| Compound | Symmetry | Case | Method | Remark | Surface energy γ [J/m^2] |
|---|---|---|---|---|---|
| Ti2TaSi6 | C222 | (001) surface, 13.1 Å film | PBEsol | - | 2.2 |
| Zr2CoNiSb2 (zirconium cobalt nickel antimonide) | I-42d | (110) facet, slab thickness = 8.5 Å | MACE-MPA-0 (machine-learned potential) | - | 1.5 |
| Nb-Ru-Al compound NbRu2Al | P4/mmm | (110) facet, slab thickness = 6.5 Å | MACE-MPA-0 (machine-learned potential) | - | 2.1 |
| MnRhP (manganese rhodium phosphide) | Pnma | (001) facet, slab thickness = 10.5 Å | r²SCAN | - | 1.5 |
| CoMoP2 (cobalt molybdenum phosphide) | P6_3/mmc | (10-10) facet, slab thickness = 14.2 Å | PET-OMat-S (machine-learned potential) | - | 1.7 |
| Rh-Ni-Ga compound Rh3NiGa2 | P-3m1 | (11-20) facet, slab thickness = 4.2 Å | r²SCAN | - | 1.9 |
| YTaN2 (yttrium tantalum nitride) | Pnma | (010) facet, slab thickness = 8.0 Å | PBEsol | - | 2.2 |
| Ga4NP3 | P3m1 | (11-20) facet, slab thickness = 9.2 Å | WC | doubtful: it includes the strain energy of another functional's geometry | 0.6 |
| RaPbTeO6 | P312 | (11-20) surface, 8.3 Å film | r2SCAN+rVV10 | doubtful: the cell isn't fully relaxed | 1.1 |
| lanthanum diantimonide | P2_1/c | (010) facet, slab thickness = 14.5 Å | PBEsol | - | 0.7 |
| Cr4N | Fdd2 | (110) surface, 9.4 Å film | LDA | doubtful: it includes the strain energy of another functional's geometry | 3.2 |
| cobalt phosphosulfide | Pmn2_1 | (010) facet, slab thickness = 4.4 Å | LDA | doubtful: it includes the strain energy of another functional's geometry | 2.0 |
| Ti-Cu-Ga compound Ti4CuGa5 | P4/m | (110) facet, slab thickness = 4.4 Å | HSE06 | doubtful: it includes the strain energy of another functional's geometry | 2.2 |
| La-Co-Ga-Sn compound La3CoGa3Sn2 | P-62m | (10-10) facet, slab thickness = 12.8 Å | PET-OMat-S (machine-learned potential) | - | 0.6 |
| La-Au-Zn compound LaAuZn2 | Cmcm | (001) facet, slab thickness = 6.8 Å | r²SCAN | - | 1.0 |
| Ti-Mn-Ir-Sn compound TiMnIrSn | F-43m | (110) facet, slab thickness = 8.7 Å | PBEsol | doubtful | 1.8 |